DFT results

Fe substituting for In in ZnInGaO4 (indium gallium zinc oxide) (space group R3m, rhombohedral) (ordered cell, defect charge +1, 2S = 4) was studied in HSE06 (partly with r²SCAN force constants) + T-matrix (remark: not checked against measurements; the defect's scattering is probably a little low; a charged defect's resonance can depend on the cell's size; leaves out scattering by the defect's spin or reorientation; the change in the bonds probably reaches beyond the atoms calculated; the real, disordered material conducts heat much less well), where its frequency of the lowest phonon-scattering resonance, sharp or broad, determined from scattering phase shifts equals 3.5 THz.